{"compound": "amorphous HfO2 with a Ta3Ga overlayer", "method": "r2SCAN", "remark": "a learned potential made the glass; this method failed a lab check: effective work function on HfO₂", "effective work function [eV]": 3.899}
{"compound": "HfN on AlGaAs2(001)", "method": "r2SCAN with HSE06 band edges", "remark": "this method failed a lab check: a barrier's change between two contacts on one III–V crystal; this method failed a lab check: a barrier's change between two nitrides or other such compounds on Si or Ge", "electron barrier [eV]": 1.10, "hole barrier [eV]": 0.64}
{"compound": "cubic AlAs(110)/tetragonal ZnSiAs2(110) junction, lattice match 3", "method": "r2SCAN+rVV10", "work of separation [J/m²]": 0.97, "shortest distance across [Å]": 2.36, "interface dipole [eV]": -0.09}
{"compound": "NiSi2 on InAs(001)", "method": "r2SCAN", "interface energy [J/m²]": 0.99}
{"compound": "2D heterostructure WSeS/ZrSeS", "method": "r2SCAN+rVV10 with HSE06 band edges", "electron barrier from the lower sheet into the upper [eV]": 0.856}
{"compound": "amorphous HfSiO4 with a crystalline TaN overlayer", "method": "r2SCAN", "remark": "a learned potential made the glass; this method failed its lab check", "effective work function [eV]": 4.915}
{"compound": "ZrNi in contact with AlGaN2(000-1)", "method": "r2SCAN", "interface energy [J/m²]": -0.33}
{"compound": "C2/m NbSb2(20-1) on Fm-3m SrO(100)", "method": "r2SCAN+rVV10", "shortest distance across [Å]": 2.17, "interface dipole [eV]": 2.46}
{"compound": "amorphous Al0.5Mg0.5O0.91N0.23 deposited on single-layer WS2", "method": "dielectric-dependent PBE0", "remark": "a learned potential made the glass; this method failed its lab check", "theoretical insulator gap [eV]": 5.023}
{"compound": "cubic GaAs(110) grown on tetragonal ZnSnP2(110)", "method": "r2SCAN+rVV10 with HSE06 band edges", "remark": "not checked against measurements", "valence offset (film less substrate) [eV]": 0.38, "conduction offset (film less substrate) [eV]": -0.03, "experiment": "the interface of GaAs with ZnSnP2: valence band offset = 0.13 eV (GaAs's edge is the higher), conduction band offset = 0.03 eV (in size, staggered gaps)"}
{"compound": "fcc Au(111)/fluorite-type NiSi2(111) junction", "method": "r2SCAN+rVV10", "work of separation [J/m²]": 2.25, "shortest distance across [Å]": 2.40, "contact potential [eV]": 0.66}
{"compound": "Gd5Si3 in contact with AlN(0001)", "method": "r2SCAN", "interface energy [J/m²]": 1.53}
{"compound": "bcc W(111)/hexagonal MoSe2(0001) junction", "method": "r2SCAN+rVV10", "shortest distance across [Å]": 2.51, "interface dipole [eV]": -0.41}
{"compound": "Mo3Si in contact with AlN(10-10)", "method": "r2SCAN", "interface energy [J/m²]": 2.35}
{"compound": "BiAl0.75Sc0.25O3/AgTaO3 on SrTiO3(001)", "method": "a dielectric-dependent hybrid + SOC", "hole barrier from the first layer into the second [eV]": 0.133, "theoretical first layer's gap [eV]": 2.890, "theoretical second layer's gap [eV]": 3.285}
{"compound": "VNi2Ga in contact with ZnS(001)", "method": "r2SCAN", "interface energy [J/m²]": 0.40}
{"compound": "Er3Si5(11-21)/Si(001) interface with interstitial O", "system": "1.69×10¹⁴ cm⁻²", "method": "r2SCAN", "remark": "an idealized interface; this method failed its lab check", "segregation energy (from the interior of Si) [eV]": -1.87, "segregation energy (from the interior of Er3Si5) [eV]": -0.85, "partition energy (inside Er3Si5 less inside Si) [eV]": -1.02, "shift of the electron barrier (doped less clean) [eV]": -0.27}
{"compound": "orthorhombic Ba2ZnBi2(010)/rhombohedral BaTiF6(10-10) junction", "method": "r2SCAN+rVV10", "work of separation [J/m²]": 0.41, "shortest distance across [Å]": 2.59, "interface dipole [eV]": -1.39}
{"compound": "Se in Ti at 900 K", "method": "r2SCAN", "free energy of segregation to grain boundaries [eV]": -0.635, "segregation energy at the deepest site [eV]": -0.810, "volume added per dissolved atom [Å³]": -4.565}
{"compound": "amorphous HfO2 with an Al3Au overlayer", "method": "r2SCAN with HSE06 band edges", "remark": "a learned potential made the glass; doubtful", "hole barrier [eV]": 4.501}
{"compound": "interfacial La_Ti in the C49-TiSi2(010)/Si(001) contact", "system": "1.69×10¹⁴ cm⁻²", "method": "r2SCAN", "remark": "a lone dopant may differ; an idealized interface; this method failed its lab check", "electron barrier [eV]": 0.36, "hole barrier [eV]": 0.42}
{"compound": "rhombohedral RbDyS2(10-14) grown on cubic BaSnO3(110)", "method": "r2SCAN+rVV10 with HSE06 band edges", "remark": "4f levels left out", "valence offset (film less substrate) [eV]": 2.29, "conduction offset (film less substrate) [eV]": 2.85}
{"compound": "tetragonal InGaAs2(100) [zincblende (110)] grown on tetragonal InGaP2(100) [zincblende (110)]", "method": "r2SCAN+rVV10 with HSE06 band edges", "remark": "not checked against measurements", "valence offset (film less substrate) [eV]": 0.56, "conduction offset (film less substrate) [eV]": -0.67}
{"compound": "monoclinic BiS2(110) grown on rhombohedral MoS2(0001)", "method": "r2SCAN+rVV10 with HSE06 band edges", "valence offset (film less substrate) [eV]": 0.34}